Computed values

[MACE-MPA-0 (machine-learned potential)] Ag4PdNiSn2 (P-4m2), +4.5% shear strain between [001] and [110] (remark: doubtful: it relaxed to a cell whose proportions differ from the given one's by over 8%): energy relative to the unstrained cell = 3.126 meV/atom, shear stress = 1.226 GPa
[PBE] V₅Mn₅Si₆ (P31m) (remark: not the ground state): magnetic moment = 0.43 μB/atom
[r2SCAN] Ni₅AuZn₆ (Pmmm), biaxially strained by +3% in the (100) plane: density of states within about 0.4 eV of the Fermi level = 0.367 states/eV per atom
[PBEsol] FeCo₂CSn (P4/mmm), biaxially strained by +1.5% in the (001) plane: calculated band gap = 0.00 eV
[PBE] Y₂O₂Te (I4/mmm), +2% (001) biaxial strain, out-of-plane dimension fixed: electron effective mass = 1.67 m_e
[PBEsol] Sn2TeS2Se, sheet: lattice constant a = 3.747 Å, lattice constant b = 6.583 Å, mean distance to the nearest neighbour = 2.653 Å, height between the outermost atoms = 3.448 Å
[MACE-MPA-0 (machine-learned potential)] HgCd (R-3m): volume = 24.8 Å³/atom
[LDA] cubic spinel CdIn₂O₄: lowest optical phonon at the zone centre (negative if imaginary) = 80.03 cm⁻¹